Simulation summary

crystal  symmetry  case  functional  result
Cu₃Ag₃In₂ intermetallic  R3̄m  2 + 2 superlattice  SG4  ΔE_f 0.01 eV/atom
PdNiIn₂Bi intermetallic  P3m1  -  MACE-MPA-0 (machine-learned potential)  ΔE_f -0.19 eV/atom
vanadium molybdenum germanide (VMoGe₄)  Cmme  2 + 2 superlattice  DFT (PBEsol)  mean density of states in a window of roughly ±0.4 eV centred on E_F 0.373 states/eV per atom; Voigt–Reuss–Hill shear modulus 128.5 GPa; Young's modulus (Voigt–Reuss–Hill average) 305.7 GPa; Poisson's ratio from the Hill-averaged bulk and shear moduli 0.190; longitudinal wave velocity of the polycrystalline aggregate 6.353 km/s; S-wave velocity of the polycrystalline material 3.932 km/s
tungsten boride (WB₄)  Immm  -  DFT (PBEsol)  mean density of states in a window of roughly ±0.4 eV centred on E_F 0.095 states/eV per atom
ordered Ta₀.₅Nb₀.₅Pd  Pmma  1 + 1 superlattice  DFT (r2SCAN)  mean density of states in a window of roughly ±0.4 eV centred on E_F 0.680 states/eV per atom
manganese iron boride (MnFeB)  P4/mbm  1 + 1 superlattice  v2-sregTM  calculated band gap 0.00 eV
Sc₃Ru₂Co intermetallic  Cmmm  -  DFT (r2SCAN)  ΔE_f -0.48 eV/atom
lithium samarium selenide (LiSmSe₂)  R3̄m  -  PBEsol+SOC  mean density of states in a window of roughly ±0.4 eV centred on E_F 1.738 states/eV per atom; maximum atom-resolved spin moment 5.154 Bohr magnetons; maximum absolute site-resolved orbital moment m_orb 2.004 Bohr magnetons
SnPbTe2  P-3m1  3 + 3 superlattice  DFT (LDA)  mean density of states in a window of roughly ±0.4 eV centred on E_F 0.177 states/eV per atom
Pt₂In₃ intermetallic  P3̄m1  -  hybrid DFT (HSE06)  mean density of states in a window of roughly ±0.4 eV centred on E_F 0.202 states/eV per atom
ruthenium germanide (Ru₂Ge)  Pnma  -  DFT (PBEsol)  mean density of states in a window of roughly ±0.4 eV centred on E_F 0.876 states/eV per atom; Voigt–Reuss–Hill shear modulus 101.3 GPa; Young's modulus (Voigt–Reuss–Hill average) 269.1 GPa; maximum phonon frequency at Γ (simulation cell) 286.4 cm-1; Poisson's ratio from the Hill-averaged bulk and shear moduli 0.329; longitudinal wave velocity of the polycrystalline aggregate 5.954 km/s
ordered Ta₀.₅Nb₀.₅Co₂  Pmma  2 + 2 superlattice  DFT (PBEsol)  ΔE_f -0.23 eV/atom